| Formula | System | Theory | Remark | Segregation energy from the film's middle (negative if favorable) [eV per Gd] |
|---|---|---|---|---|
| freestanding (010)-oriented Hf₀.₅Zr₀.₅O₂ thin film 6 cation layers thick, cut from the ferroelectric orthorhombic Pca2_1 phase | polar axis c, Hf and Zr in alternate planes, 2×1 cell, bare, doped with 2 Gd for Hf and 1 O vacancy per 53 Å² cell, dopants in the outermost cation layer | r2SCAN+rVV10 | this method missed its lab check; the doped film is only metastable with the dopants in the middle; includes a rearrangement of a face with the dopants in the middle | -0.026 |
| freestanding (101)-oriented tetragonal HfO₂ (P42/nmc) thin film with a thickness of 6 cation layers | indexed on a 3.6 × 3.6 × 5.2 Å cell, with 2 H2O taken up on each face, doped with 2 Gd for Hf and 1 O vacancy per 45 Å² cell, dopants in the outermost cation layer at the face with the lower vacuum level before doping | r2SCAN+rVV10 | this method missed its lab check; includes the doped film's leaving its phase; the doped film is only metastable with the dopants in the middle | -0.422 |